DFT results

BaRuSbO6 [P312]
functional: MS2
remark: doubtful: it includes the strain energy of another functional's geometry
formation energy: -1.7 eV per atom

HfH2S2 [C2/m]
functional: r2SCAN meta-GGA
remark: doubtful: it includes the strain energy of another functional's geometry
formation energy: -1.1 eV per atom

Sb3Ga2P2As3 [Cm]
functional: DFT-LDA
remark: doubtful: it includes the strain energy of another functional's geometry
formation energy: 0.1 eV per atom

Zr2As2Te [Immm]
functional: GGA-PBEsol
formation energy: -0.8 eV per atom

CdSr2H6 [I4/mmm]
functional: GGA-PBEsol
formation energy: -0.4 eV per atom

PbGe8C7 [P3m1]
functional: PET-MAD-S 1.6 (machine-learned potential)
remark: doubtful: it includes the strain energy of another functional's geometry
formation energy: 0.9 eV per atom

ZnTi4SiC2 [P-6m2]
functional: r2SCAN+SOC
formation energy: -0.8 eV per atom

Ru2CaBa3Se9 [P-3m1]
functional: MACE-MPA-0 (machine-learned potential)
formation energy: -0.9 eV per atom